[r2SCAN] Cu2InGaS4 (I-42m), under 1.5 GPa: volume = 19.5 Å³ per atom